We ran r2SCAN on HSE06 geometries on a nitrogen self-interstitial (N_i) in beta-Si3N4 (charge +2, spin 1/2, about Cs symmetry, nucleus: Si with 4 N at 1.67 to 1.94 Å, 2.68 Å from the atom with the most spin) and found that its Voronoi spin population of the atom is 0.036 electrons.